First-principles data

KFeCr2O8 in C2/m | r2SCAN+U shifted to the HSE06 gap | direct optical absorption onset E_onset at 1 μm⁻¹: 3.33 eV | calculated optical absorption onset relative to E_g: 0.18 eV | direct optical absorption onset E_onset at 10 μm⁻¹: 3.43 eV | direct contribution to the absorption coefficient at 589 nm: 0.00 per μm | ideal solar cell efficiency for a 0.5 μm thick absorber with direct absorption only: 2.3 %
TlPb2BrF4 in P4/mmm | r2SCAN shifted to the HSE06 gap | direct optical absorption onset E_onset at 1 μm⁻¹: 3.96 eV | calculated optical absorption onset relative to E_g: 0.15 eV | direct optical absorption onset E_onset at 10 μm⁻¹: 4.86 eV | direct contribution to the absorption coefficient at 589 nm: 0.00 per μm | ideal solar cell efficiency for a 0.5 μm thick absorber with direct absorption only: 0.1 %
K2Co(NO2)2Cl2 in P-1 | r2SCAN+U shifted to the HSE06 gap | direct optical absorption onset E_onset at 1 μm⁻¹: 3.69 eV | calculated optical absorption onset relative to E_g: 0.21 eV | direct optical absorption onset E_onset at 10 μm⁻¹: 4.63 eV | direct contribution to the absorption coefficient at 589 nm: 0.00 per μm | ideal solar cell efficiency for a 0.5 μm thick absorber with direct absorption only: 0.5 %
RbNiInCl6 in P312 | r2SCAN+U+rVV10 shifted to the HSE06 gap | direct optical absorption onset E_onset at 1 μm⁻¹: 5.00 eV | calculated optical absorption onset relative to E_g: 0.35 eV | direct optical absorption onset E_onset at 10 μm⁻¹: 5.06 eV | direct contribution to the absorption coefficient at 589 nm: 0.00 per μm | ideal solar cell efficiency for a 0.5 μm thick absorber with direct absorption only: 0.0 %
BaLa4Si3O13 in P63 | r2SCAN shifted to the HSE06 gap | direct optical absorption onset E_onset at 1 μm⁻¹: 6.60 eV | calculated optical absorption onset relative to E_g: 0.14 eV | direct optical absorption onset E_onset at 10 μm⁻¹: 6.97 eV | direct contribution to the absorption coefficient at 589 nm: 0.00 per μm | ideal solar cell efficiency for a 0.5 μm thick absorber with direct absorption only: 0.0 %
Rb3LaSm2S6 in C2/m | r2SCAN+rVV10 shifted to the HSE06 gap (remark: 4f levels left out) | direct optical absorption onset E_onset at 1 μm⁻¹: 3.65 eV | calculated optical absorption onset relative to E_g: 0.40 eV | direct optical absorption onset E_onset at 10 μm⁻¹: 3.77 eV | direct contribution to the absorption coefficient at 589 nm: 0.00 per μm | ideal solar cell efficiency for a 0.5 μm thick absorber with direct absorption only: 0.7 %
BaCo(SO4)2 in P-1 | r2SCAN+U shifted to the HSE06 gap | direct optical absorption onset E_onset at 1 μm⁻¹: 5.54 eV | calculated optical absorption onset relative to E_g: 0.56 eV | direct optical absorption onset E_onset at 10 μm⁻¹: 6.18 eV | direct contribution to the absorption coefficient at 589 nm: 0.00 per μm | ideal solar cell efficiency for a 0.5 μm thick absorber with direct absorption only: 0.0 %
C8H8OS in P21/c | r2SCAN+rVV10 shifted to the HSE06 gap | direct optical absorption onset E_onset at 1 μm⁻¹: 2.78 eV | calculated optical absorption onset relative to E_g: 0.02 eV | direct optical absorption onset E_onset at 10 μm⁻¹: 2.80 eV | direct contribution to the absorption coefficient at 589 nm: 0.00 per μm | ideal solar cell efficiency for a 0.5 μm thick absorber with direct absorption only: 7.4 %
C11H13F3O7 in P21 | r2SCAN+rVV10 shifted to the HSE06 gap | direct optical absorption onset E_onset at 1 μm⁻¹: 7.08 eV | calculated optical absorption onset relative to E_g: 0.16 eV | direct optical absorption onset E_onset at 10 μm⁻¹: 7.78 eV | direct contribution to the absorption coefficient at 589 nm: 0.00 per μm | ideal solar cell efficiency for a 0.5 μm thick absorber with direct absorption only: 0.0 %
SrMgSi2O6 in C2/c | r2SCAN shifted to the HSE06 gap | direct optical absorption onset E_onset at 1 μm⁻¹: 6.82 eV | calculated optical absorption onset relative to E_g: 0.59 eV | direct optical absorption onset E_onset at 10 μm⁻¹: 8.04 eV | direct contribution to the absorption coefficient at 589 nm: 0.00 per μm | ideal solar cell efficiency for a 0.5 μm thick absorber with direct absorption only: 0.0 %
HfI4 in C2/c | r2SCAN+rVV10 shifted to the HSE06 gap | direct optical absorption onset E_onset at 1 μm⁻¹: 3.02 eV | calculated optical absorption onset relative to E_g: 0.16 eV | direct optical absorption onset E_onset at 10 μm⁻¹: 3.21 eV | direct contribution to the absorption coefficient at 589 nm: 0.00 per μm | ideal solar cell efficiency for a 0.5 μm thick absorber with direct absorption only: 4.5 %
K2Pd(OH)6 in R-3 | r2SCAN shifted to the HSE06 gap | direct optical absorption onset E_onset at 1 μm⁻¹: 4.09 eV | calculated optical absorption onset relative to E_g: 0.30 eV | direct optical absorption onset E_onset at 10 μm⁻¹: 4.94 eV | direct contribution to the absorption coefficient at 589 nm: 0.00 per μm | ideal solar cell efficiency for a 0.5 μm thick absorber with direct absorption only: 0.0 %
Ba2LaBiO6 in I4/m | r2SCAN shifted to the HSE06 gap | direct optical absorption onset E_onset at 1 μm⁻¹: 4.12 eV | calculated optical absorption onset relative to E_g: 0.58 eV | direct optical absorption onset E_onset at 10 μm⁻¹: 4.34 eV | direct contribution to the absorption coefficient at 589 nm: 0.00 per μm | ideal solar cell efficiency for a 0.5 μm thick absorber with direct absorption only: 0.0 %
CsSrNdBr6 in P-31c | r2SCAN+rVV10 shifted to the HSE06 gap (remark: 4f levels left out) | direct optical absorption onset E_onset at 1 μm⁻¹: 5.70 eV | calculated optical absorption onset relative to E_g: 0.02 eV | direct optical absorption onset E_onset at 10 μm⁻¹: 5.75 eV | direct contribution to the absorption coefficient at 589 nm: 0.00 per μm | ideal solar cell efficiency for a 0.5 μm thick absorber with direct absorption only: 0.0 %
K2CdFeCl6 in P-1 | r2SCAN+U+rVV10 shifted to the HSE06 gap | direct optical absorption onset E_onset at 1 μm⁻¹: 4.42 eV | calculated optical absorption onset relative to E_g: 1.02 eV | direct optical absorption onset E_onset at 10 μm⁻¹: 4.95 eV | direct contribution to the absorption coefficient at 589 nm: 0.00 per μm | ideal solar cell efficiency for a 0.5 μm thick absorber with direct absorption only: 0.1 %
Cs2SrFeBr6 in C2/m | r2SCAN+U+rVV10 shifted to the HSE06 gap | direct optical absorption onset E_onset at 1 μm⁻¹: 4.18 eV | calculated optical absorption onset relative to E_g: 0.33 eV | direct optical absorption onset E_onset at 10 μm⁻¹: 5.94 eV | direct contribution to the absorption coefficient at 589 nm: 0.00 per μm | ideal solar cell efficiency for a 0.5 μm thick absorber with direct absorption only: 0.0 %
C14H18Cl2N2Pt in P21/c | r2SCAN+rVV10 shifted to the HSE06 gap | direct optical absorption onset E_onset at 1 μm⁻¹: 4.20 eV | calculated optical absorption onset relative to E_g: 0.15 eV | direct optical absorption onset E_onset at 10 μm⁻¹: 4.49 eV | direct contribution to the absorption coefficient at 589 nm: 0.00 per μm | ideal solar cell efficiency for a 0.5 μm thick absorber with direct absorption only: 0.0 %
C4H8ClN in P21/c | r2SCAN+rVV10 shifted to the HSE06 gap | direct optical absorption onset E_onset at 1 μm⁻¹: 6.91 eV | calculated optical absorption onset relative to E_g: 0.08 eV | direct optical absorption onset E_onset at 10 μm⁻¹: 7.03 eV | direct contribution to the absorption coefficient at 589 nm: 0.00 per μm | ideal solar cell efficiency for a 0.5 μm thick absorber with direct absorption only: 0.0 %
LaPrZr2O7 in Imma | r2SCAN shifted to the HSE06 gap (remark: 4f levels left out) | direct optical absorption onset E_onset at 1 μm⁻¹: 5.88 eV | calculated optical absorption onset relative to E_g: 0.47 eV | direct optical absorption onset E_onset at 10 μm⁻¹: 6.39 eV | direct contribution to the absorption coefficient at 589 nm: 0.00 per μm | ideal solar cell efficiency for a 0.5 μm thick absorber with direct absorption only: 0.0 %
NiCr2TiO6 in R3 | r2SCAN+U shifted to the HSE06 gap | direct optical absorption onset E_onset at 1 μm⁻¹: 3.92 eV | calculated optical absorption onset relative to E_g: 0.08 eV | direct optical absorption onset E_onset at 10 μm⁻¹: 4.00 eV | direct contribution to the absorption coefficient at 589 nm: 0.00 per μm | ideal solar cell efficiency for a 0.5 μm thick absorber with direct absorption only: 0.1 %
CdThBr6 in R-3 | r2SCAN+rVV10 shifted to the HSE06 gap | direct optical absorption onset E_onset at 1 μm⁻¹: 4.21 eV | calculated optical absorption onset relative to E_g: 0.11 eV | direct optical absorption onset E_onset at 10 μm⁻¹: 4.48 eV | direct contribution to the absorption coefficient at 589 nm: 0.00 per μm | ideal solar cell efficiency for a 0.5 μm thick absorber with direct absorption only: 0.0 %
LaCuOS in P4/nmm | r2SCAN shifted to the HSE06 gap | direct optical absorption onset E_onset at 1 μm⁻¹: 3.01 eV | calculated optical absorption onset relative to E_g: 0.12 eV | direct optical absorption onset E_onset at 10 μm⁻¹: 3.57 eV | direct contribution to the absorption coefficient at 589 nm: 0.00 per μm | ideal solar cell efficiency for a 0.5 μm thick absorber with direct absorption only: 4.5 %
NiFeCrO4 in P21 | r2SCAN+U shifted to the HSE06 gap | direct optical absorption onset E_onset at 1 μm⁻¹: 3.28 eV | calculated optical absorption onset relative to E_g: 0.40 eV | direct optical absorption onset E_onset at 10 μm⁻¹: 3.52 eV | direct contribution to the absorption coefficient at 589 nm: 0.00 per μm | ideal solar cell efficiency for a 0.5 μm thick absorber with direct absorption only: 2.2 %
Sr4N2IBr in R-3m | r2SCAN+rVV10 shifted to the HSE06 gap | direct optical absorption onset E_onset at 1 μm⁻¹: 2.91 eV | calculated optical absorption onset relative to E_g: 0.03 eV | direct optical absorption onset E_onset at 10 μm⁻¹: 3.62 eV | direct contribution to the absorption coefficient at 589 nm: 0.00 per μm | ideal solar cell efficiency for a 0.5 μm thick absorber with direct absorption only: 5.6 %
Cs5CaNi4F15 in P63/mmc | r2SCAN+U shifted to the HSE06 gap | direct optical absorption onset E_onset at 1 μm⁻¹: 6.51 eV | calculated optical absorption onset relative to E_g: 0.18 eV | direct optical absorption onset E_onset at 10 μm⁻¹: 7.91 eV | direct contribution to the absorption coefficient at 589 nm: 0.00 per μm | ideal solar cell efficiency for a 0.5 μm thick absorber with direct absorption only: 0.0 %
TlH2PO4 in P-1 | r2SCAN shifted to the HSE06 gap | direct optical absorption onset E_onset at 1 μm⁻¹: 5.62 eV | calculated optical absorption onset relative to E_g: 0.25 eV | direct optical absorption onset E_onset at 10 μm⁻¹: 5.99 eV | direct contribution to the absorption coefficient at 589 nm: 0.00 per μm | ideal solar cell efficiency for a 0.5 μm thick absorber with direct absorption only: 0.0 %
ZnAu2F8 in C2/m | r2SCAN+rVV10 shifted to the HSE06 gap | direct optical absorption onset E_onset at 1 μm⁻¹: 3.84 eV | calculated optical absorption onset relative to E_g: 0.30 eV | direct optical absorption onset E_onset at 10 μm⁻¹: 5.52 eV | direct contribution to the absorption coefficient at 589 nm: 0.00 per μm | ideal solar cell efficiency for a 0.5 μm thick absorber with direct absorption only: 0.3 %
Tl2Pb3Br8 in C2/m | r2SCAN+rVV10 shifted to the HSE06 gap | direct optical absorption onset E_onset at 1 μm⁻¹: 3.59 eV | calculated optical absorption onset relative to E_g: 0.20 eV | direct optical absorption onset E_onset at 10 μm⁻¹: 4.20 eV | direct contribution to the absorption coefficient at 589 nm: 0.00 per μm | ideal solar cell efficiency for a 0.5 μm thick absorber with direct absorption only: 0.9 %
C7H8N6O2S in P-1 | r2SCAN+rVV10 shifted to the HSE06 gap | direct optical absorption onset E_onset at 1 μm⁻¹: 2.92 eV | calculated optical absorption onset relative to E_g: 0.04 eV | direct optical absorption onset E_onset at 10 μm⁻¹: 3.80 eV | direct contribution to the absorption coefficient at 589 nm: 0.00 per μm | ideal solar cell efficiency for a 0.5 μm thick absorber with direct absorption only: 3.1 %
LiPaS3 in C2/m | r2SCAN+rVV10 shifted to the HSE06 gap | direct optical absorption onset E_onset at 1 μm⁻¹: 3.04 eV | calculated optical absorption onset relative to E_g: 0.18 eV | direct optical absorption onset E_onset at 10 μm⁻¹: 3.20 eV | direct contribution to the absorption coefficient at 589 nm: 0.00 per μm | ideal solar cell efficiency for a 0.5 μm thick absorber with direct absorption only: 4.1 %
BiAl2Se4 in P4/nnc | r2SCAN+rVV10 shifted to the HSE06 gap | direct optical absorption onset E_onset at 1 μm⁻¹: 3.06 eV | calculated optical absorption onset relative to E_g: 0.04 eV | direct optical absorption onset E_onset at 10 μm⁻¹: 3.15 eV | direct contribution to the absorption coefficient at 589 nm: 0.00 per μm | ideal solar cell efficiency for a 0.5 μm thick absorber with direct absorption only: 3.8 %
Ca4PI5 in C2/m | r2SCAN+rVV10 shifted to the HSE06 gap | direct optical absorption onset E_onset at 1 μm⁻¹: 2.99 eV | calculated optical absorption onset relative to E_g: 0.08 eV | direct optical absorption onset E_onset at 10 μm⁻¹: 3.58 eV | direct contribution to the absorption coefficient at 589 nm: 0.00 per μm | ideal solar cell efficiency for a 0.5 μm thick absorber with direct absorption only: 4.4 %